{"formula": "C_i defect near the interface of nitrided SiO2 on the (11-20) face of 4H-SiC", "case": "2.3 Å into the 4H-SiC from interface 2, bonded to 1 C + 1 N + 1 Si at charge +2, bonded to 4 Si at charge -1", "xc": "HSE06", "remark": "one site in one model; the defect moves or rebonds away from this site; this method missed its lab check", "isotropic N-14 hyperfine coupling of the atom with the most spin (charge state +1) [MHz]": 31.8}
{"formula": "nitrogen substituting for oxygen together with added hydrogen near the amorphous Al2O3/amorphous In3GaZn2O8 interface", "case": "2.4 Å into the a-In3GaZn2O8 from interface 1", "xc": "HSE06", "remark": "one site in one model; the passivant doesn't stay bonded at the defect; its depth differs with its charge; this method missed its lab check", "isotropic N-14 hyperfine coupling of the atom with the most spin (charge state +4) [MHz]": 36.7}
{"formula": "O vacancy with added N near the amorphous SiO2/amorphous InGaZnO4 interface", "case": "0.3 Å into the a-SiO2 from interface 1", "xc": "HSE06", "remark": "one site in one model; the defect moves or rebonds away from this site; its depth differs with its charge; this method missed its lab check", "isotropic N-14 hyperfine coupling of the atom with the most spin (charge state +4) [MHz]": 46.7}
{"formula": "an Al vacancy near the interface of pseudomorphic Al0.5Ga0.5N on GaN(0001)", "case": "1.0 Å into the Al0.5Ga0.5N from interface 2, the N face, (000-1), of GaN against Al0.5Ga0.5N, at a site bonded to 4 N", "xc": "HSE06", "remark": "one site in one model; this method missed its lab check", "isotropic N-14 hyperfine coupling of the atom with the most spin (charge state -1) [MHz]": 17.1}
{"formula": "an Al vacancy near the interface of SiO2 on the polar faces of Al0.25Ga0.75N", "case": "5.8 Å into the Al0.25Ga0.75N from interface 1, the metal face, (0001), of Al0.25Ga0.75N against SiO2, at a site bonded to 4 N", "xc": "HSE06", "remark": "one site in one model; this method missed its lab check", "isotropic N-14 hyperfine coupling of the atom with the most spin (charge state -1) [MHz]": 18.3}
{"formula": "N DB with two Si back bonds and one Ga back bond near the Si3N4/GaN interfaces on the polar faces", "case": "a-Si3N4/GaN(0001) Ga-face, interface 1, 1.3 Å into the a-Si3N4", "xc": "HSE06", "remark": "one site in one model; the carrier is trapped on other atoms nearby; this method missed its lab check", "isotropic N-14 hyperfine coupling of the atom with the most spin (charge state 0) [MHz]": 23.7}
{"formula": "N dangling bond backed by two Si and one Ga, with the N replaced by Se, near the Si3N4/polar Al0.25Ga0.75N interfaces", "case": "amorphous Si3N4 on Al0.25Ga0.75N(0001) (metal polarity), interface 1, 1.4 Å into the Si3N4", "xc": "HSE06", "remark": "one site in one model; this method missed its lab check", "isotropic N-14 hyperfine coupling of the atom with the most spin (charge state +1) [MHz]": 29.9}
{"formula": "N_O defect near the interface between amorphous Al2O3 and the amorphous InGaZn4O7 beneath it", "case": "0.3 Å deep in the a-Al2O3 layer measured from interface 1, bonded to 1 Al, 1 Ga and 2 Zn", "xc": "HSE06", "remark": "one site in one model; this method missed its lab check", "isotropic N-14 hyperfine coupling of the atom with the most spin (charge state +3) [MHz]": 19.4}
{"formula": "N_O defect near the interface between amorphous Al2O3 and the amorphous InGaZnO4 beneath it", "case": "2.7 Å deep in the a-InGaZnO4 layer measured from interface 2, bonded to 1 Ga, 2 In and 1 Zn", "xc": "HSE06", "remark": "one site in one model; this method missed its lab check", "isotropic N-14 hyperfine coupling of the atom with the most spin (charge state +3) [MHz]": 18.0}
{"formula": "(V_O + N) complex near the interface of an amorphous Al2O3 layer on ZnO(11-20)", "case": "0.5 Å into the a-Al2O3 from interface 1", "xc": "HSE06", "remark": "one site in one model; this method missed its lab check", "isotropic N-14 hyperfine coupling of the atom with the most spin (charge state +2) [MHz]": 36.8}
{"formula": "an O vacancy with 2 N in place of 2 O beside it near the interface of amorphous Al2O3 on amorphous SiO2", "case": "1.2 Å into the amorphous Al2O3 from interface 1", "xc": "HSE06", "remark": "one site in one model; this method missed its lab check", "isotropic N-14 hyperfine coupling of the atom with the most spin (charge state +3) [MHz]": 23.3}
{"formula": "near-interface Ga dangling bond (N3 backbonds) + NH2, SiO2 on polar GaN", "case": "0.7 Å inside GaN from interface 1, SiO2/GaN on the (0001) Ga face", "xc": "HSE06", "remark": "one site in one model; its depth differs with its charge; this method missed its lab check", "isotropic N-14 hyperfine coupling of the atom with the most spin (charge state +1) [MHz]": 41.3}
{"formula": "O vacancy with added N near the amorphous HfO2/amorphous SiO2 interface (model 2)", "case": "0.3 Å into the a-HfO2 from interface 1", "xc": "HSE06", "remark": "one site in one model; the passivant doesn't stay bonded at the defect; its depth differs with its charge; this method missed its lab check", "isotropic N-14 hyperfine coupling of the atom with the most spin (charge state +4) [MHz]": 5.4}
{"formula": "near-interface O vacancy with 2 N substituted for 2 O beside it, for amorphous HfO2 on amorphous InGa3Zn2O8", "case": "0.2 Å into the a-HfO2 from interface 1", "xc": "HSE06", "remark": "one site in one model; this method missed its lab check", "isotropic N-14 hyperfine coupling of the atom with the most spin (charge state +5) [MHz]": 18.6}
{"formula": "O interstitial defect near the Al2O3–Al0.25Ga0.75N(0001) interface", "case": "0.5 Å into the Al0.25Ga0.75N from interface 1, the Ga face, (0001), of Al0.25Ga0.75N against Al2O3, bonded to 1 Al + 3 Ga at charge +2, bonded to 1 Al + 2 Ga at charge -2", "xc": "HSE06", "remark": "one site in one model; the defect moves or rebonds away from this site; this method missed its lab check", "isotropic N-14 hyperfine coupling of the atom with the most spin (charge state +2) [MHz]": 14.6}
{"formula": "V_Ga close to the coherent Al0.25Ga0.75N/GaN(0001) heterointerface, Al0.25Ga0.75N strained to GaN", "case": "d = 1.0 Å into Al0.25Ga0.75N from interface 2, (000-1) N-face of GaN abutting Al0.25Ga0.75N, NN: 4 N", "xc": "HSE06", "remark": "one site in one model; this method missed its lab check", "isotropic N-14 hyperfine coupling of the atom with the most spin (charge state -1) [MHz]": 17.2}
{"formula": "O vacancy with 2 N in place of 2 O beside it near the interface of orthorhombic Hf0.5Zr0.5O2(100) on amorphous Al2O3", "case": "0.0 Å into the a-Al2O3 from interface 1", "xc": "HSE06", "remark": "one site in one model; involves a charge at which two N have bonded as N2 or its anion; this method missed its lab check", "isotropic N-14 hyperfine coupling of the atom with the most spin (charge state +3) [MHz]": 20.0}
{"formula": "interstitial N atom in the vicinity of the SiO2/Si3N4 interface", "case": "d = 1.2 Å from interface 1 into a-SiO2, bonding: 1 N (q = +3), 3 Si (q = -3)", "xc": "HSE06", "remark": "one site in one model; the defect moves or rebonds away from this site; this method missed its lab check", "isotropic N-14 hyperfine coupling of the atom with the most spin (charge state 0) [MHz]": 35.8}